Computed values

| crystal | case | theory | remark | result |
|---|---|---|---|---|
| (100) silicon substrate, originally bare with buckled dimers in a p(2×2) pattern, that has taken up 8.5 × 10¹⁴ H atoms cm⁻² | recoil ejection of H from the surface, topmost H, bonded to 1 surface Si atom, initial velocity along the outward normal, 1.18 nm² supercell, T = 0 K | RPBE on r2SCAN geometries | the same calculation in r2SCAN missed its lab check on differences between elements' cohesive energies | energy cost of removing a neutral hydrogen atom with all atomic positions fixed 3.35 eV |
| amorphous HfO₂ loaded with 0.8 nm⁻² HF, starting from the bare surface | recoil ejection of F from the surface, PKA: F with 1 F–Hf bond to the surface, depth from topmost atom: 0.21 Å, direction: outward normal, cell: 1.19 nm², temperature: 0 K | PBEsol on r2SCAN geometries | not checked against measurements; a learned potential made the glass | energy cost of removing a neutral fluorine atom with all atomic positions fixed 7.52 eV |
| (0001) surface of α-quartz SiO₂ bearing 9.7 geminal silanols per nm², with 4.2 HCl per nm² added | recoil ejection of H2O from the surface, whole H₂O group kicked along the outward surface normal, 1 O–Si bond to the surface, group's O atom 3.30 Å below the topmost atom, 1.44 nm² cell, 0 K | RPBE on r2SCAN geometries | not checked against measurements | unrelaxed removal energy of neutral H₂O (all atoms fixed) 3.48 eV |
| (100) germanium substrate, originally bare with buckled dimers in a p(2×2) pattern, that has taken up 7.8 × 10¹⁴ F atoms cm⁻² | recoil ejection of F from the surface, topmost F, bonded to 1 surface Ge atom, initial velocity along the outward normal, 1.28 nm² supercell, T = 0 K | r²SCAN | this method missed its lab check on differences between elements' cohesive energies | energy cost of removing a neutral fluorine atom with all atomic positions fixed 4.97 eV |